Computed values

ZrS₂ (zirconium disulfide) [Pca2₁, no. 29] | GFN1-xTB (tight binding) | energy relative to the P42/nmc phase: -49.41 meV/atom
YCuOS [Pmm2, no. 25], at 5 GPa | DFT-r2SCAN (remark: doubtful: the gap is so narrow that the bands may be crossed or inverted) | calculated bandgap: 0.1 eV
MgCdZn₂S₄ [P3m1, no. 156], -1% uniaxial strain along [0001] | DFT-PBE | electron band mass: 0.18 m0
NaMnVF6 [P42nm], +1% biaxial strain in the (001) plane | LAK (remark: doubtful: the run may have ended in a false, metastable or unconverged electronic or spin state) | near-Fermi-level density of states (DOS, window half-width ≈ 0.4 eV): 0.345 states/eV per atom | spin polarization near E_F: 100 %